Computed values

GW (G₀W₀@r2SCAN) run on gold gallium selenide (AuGaSe2) (P42/m) finished: calculated least direct gap = 3.94 eV, quasiparticle weight at valence top = 0.78, quasiparticle weight at conduction bottom = 0.80, calculated band gap with spin-orbit coupling = 3.25 eV, calculated least direct gap with spin-orbit coupling = 3.79 eV
r2SCAN+rVV10 run on gold tantalum sulfide (AuTa2S6) (C2/m) finished: electrons per atom (filled shells, Au 5d) = 9.1, band centre from the Fermi level (filled shells, Au 5d) = -5.77 eV, electrons per atom (filled shells, Ta 5d) = 3.7, electrons per atom (filled shells, S 3p) = 4.4, band centre from the Fermi level (filled shells, S 3p) = -3.89 eV
r2SCAN+U run on Ti3O5 (P1) finished: electron mass (along a) = 1.7 m_e, electron mass (normal to the ac plane) = 8.6 m_e
hybrid DFT (HSE06) run on C12H16B2CaO6 (P-1) finished: calculated band gap = 5.16 eV
DFT (r2SCAN) run on La2GaGe (P21/m) finished: mean Bader basin volume (La) = 26.4 Å³, mean Bader basin volume (Ga) = 27.5 Å³, mean Bader basin volume (Ge) = 30.0 Å³
DFT (r2SCAN) run on intermetallic VMo4 (R-3m) finished: states at the Fermi level = 0.49 per eV per atom
DFT (r2SCAN) run on intermetallic FeOs2Be3 (P63/mmc) finished: electrons per atom (filled shells, Fe 3d) = 6.8, band centre from the Fermi level (filled shells, Fe 3d) = -2.86 eV, electrons per atom (filled shells, Os 5d) = 6.8, band centre from the Fermi level (filled shells, Os 5d) = -3.81 eV
DFT (r2SCAN) run on intermetallic V6MnFe (Pm-3) finished: mean Bader basin volume (V) = 11.7 Å³, mean Bader basin volume (Mn) = 15.9 Å³, mean Bader basin volume (Fe) = 16.4 Å³
r2SCAN+rVV10 run on Cs4GeBr6 (R-3c) finished: mean electron mass = 1.70 electron masses
r2SCAN+rVV10 run on HgGa2Se3S (P1) finished: nearest neighbours (Ga–S) = 2.29 Å, nearest neighbours (Ga–Se) = 2.41 Å, nearest neighbours (Hg–S) = 2.58 Å
r2SCAN+rVV10 run on chromium titanium telluride (CrTi2Te6) (P-3m1) finished: elastic constant (C11) = 79.9 GPa, elastic constant (C12) = 20.2 GPa, elastic constant (C13) = 21.2 GPa, elastic constant (C33) = 42.4 GPa, elastic constant (C44) = 15.5 GPa, elastic constant (C14) = -6.2 GPa
r2SCAN+rVV10 run on Al2SnSe4 (I4/m) finished: field gradient Vzz (Al) = -0.64 ×10²¹ V/m², field gradient's asymmetry (Al) = 0.00, quadrupole coupling size (Al) = 2.27 MHz, highest NQR line (Al) = 0.681 MHz, field gradient Vzz (Sn) = 30.9 ×10²¹ V/m², field gradient's asymmetry (Sn) = 0.00